[r2SCAN+rVV10] ScF₃(100) at its fivefold site, ligand transfer F* + SiCl2(CH3)2 → Cl* + SiFCl(CH3)2, which hands Cl to a top Sc atom (originally bonded to 5 F), 1.62 nm² cell: Bader charge on the reacting Sc atom in the transition state = 2.25 e, Bader charge on the reacting F atom in the transition state = -0.80 e, Bader charge on the reacting Si atom in the transition state = 2.89 e, Bader charge on the reacting Cl atom in the transition state = -0.70 e